optB88-vdW gives HfZrCTe [P-3m1] a DOS near E_F (about ±0.4 eV) of 0.264 states/eV per atom. MACE-MPA-0 (machine-learned potential) gives a monoclinic SrSbO2Cl(110) slab [P21/m] (film thickness 10.5 Å) a surface formation energy of 0.32 J m-2. r²SCAN gives Sb substituting for Ni in Ni [Fm-3m] (1 in 27) (remark: doubtful) a M_tot per cell of 18.06 μB. r²SCAN predicts that trigonal TiHf2C2N [P3m1] has a unit-cell parameter a of 3.195 Å and a c-axis length of 7.801 Å. rev-vdW-DF2 predicts that the (100) surface of CuIn2AsS2 [I-4m2] (4.1 Å film) has a conduction band minimum below the vacuum level of 4.39 eV. HSE predicts that rhombohedral RhAl3S6 [R-3] has a volume per atom of 17.4 Å^3/atom. HSE predicts that a Ge_i^{0} center in rhombohedral ordered Ge0.75Si0.25 [R-3] (Si-rich environment, 64 atoms per supercell) (remark: doubtful: it includes the strain energy of another functional's geometry) has a defect formation enthalpy ΔH_f of 3.52 eV. r2SCAN-L gives a neutral Mn-on-Ta antisite in Ta3Mn [Pm-3n] (32-atom cell) a DOS near E_F (about ±0.4 eV) of 1.020 states/eV per atom. MS1 gives Cl substituting for O in SrRu2O6 [P-31m] (1 in 18) (remark: doubtful) a calculated energy gap between occupied and unoccupied states of 0.079 eV. SG4 predicts that an orthorhombic SrNi2Si(100) slab [Pmmn] (film thickness 7.9 Å) has an electron work function of 3.18 eV. PET-OMat-S (machine-learned potential) gives a Cu_i^{0} center in rock salt AgBr [Fm-3m] (Br-rich environment, 32 atoms per supercell) a defect formation enthalpy ΔH_f of 1.11 eV. HSE gives rhombohedral ordered Sn0.4Ge0.6Se0.2Te0.8 [R3m] a unit-cell parameter a of 4.241 Å, a c-axis length of 55.25 Å, a theoretical density of 6.048 g/cm³, a ⟨d_NN⟩ of 2.867 Å and a separation of the closest pair of atoms of 2.833 Å.